Calculated properties

## Y2Ru2GeSi (Pmn21), +0.5% uniaxial strain along [100]
GGA-PBE results
calculated energy gap: 0.00 eV

## Ge2ZrHfO6 (Pmm2, No. 25)
GGA-PBEsol results
calculated energy gap: 1.40 eV

## ZrSSe (P3m1), -1.2% uniaxial strain along [11-20]
GFN1-xTB (tight binding) results
remark: doubtful: it relaxed to a cell whose proportions differ from the given one's by over 8%
calculated energy gap: 0.27 eV
lab value: ZrSSe (P-3m1): band gap = 1.46 eV (single crystal, n-type, approximate)

## LaLuTa2O8 (C2, No. 5), -3.6% (100) biaxial strain, out-of-plane dimension fixed
DFT-LDA results
calculated energy gap: 3.87 eV